Calculated properties

Mg3Rh4W in #139 | r2SCAN-L (remark: doubtful: it includes the strain energy of another functional's geometry) | formation energy -0.44 eV atom⁻¹
Al8Ru in #139 | PET-OMat-S (machine-learned potential) | formation energy -0.16 eV atom⁻¹
Cu4Ir3Pt in #12 | SCAN+rVV10 (remark: doubtful: it includes the strain energy of another functional's geometry) | formation energy 0.16 eV atom⁻¹
Al4Co8ScZr3 in #221 | MACE-MPA-0 (machine-learned potential) | formation energy -0.45 eV atom⁻¹
NiRu5 in #155 | PET-OMat-S (machine-learned potential) | formation energy 0.06 eV atom⁻¹
RhTa2Zr2 in #139 | BEEF-vdW (remark: doubtful: it includes the strain energy of another functional's geometry) | formation energy -0.32 eV atom⁻¹
Cu4Pt3 in #146 | SCAN+rVV10 (remark: doubtful: it includes the strain energy of another functional's geometry) | formation energy -0.14 eV atom⁻¹
ordered Ta0.25Nb1.75O3 in #146 | HSE06 | formation energy -2.55 eV atom⁻¹
CsKTe3 in #36 | r2SCAN | formation energy -0.88 eV atom⁻¹
Ni2GeS4 in Fd-3m | HSE06 | formation energy -0.22 eV atom⁻¹
SnTaTi2 in #123 | r2SCAN | formation energy -0.28 eV atom⁻¹
Ni2Pd3 in #15 | SevenNet-l3i5 (machine-learned potential) | formation energy 0.04 eV atom⁻¹
AlCo6Ga5 in #65 | r2SCAN | formation energy -0.24 eV atom⁻¹
MoN3Ta2 in #189 | r2SCAN+SOC | formation energy -1.04 eV atom⁻¹
As4Nb5Pd4 in #87 | vdW-DF2 (remark: doubtful: it includes the strain energy of another functional's geometry) | formation energy -0.17 eV atom⁻¹
N7Nb4TaV2 in #187 | r2SCAN | formation energy -1.29 eV atom⁻¹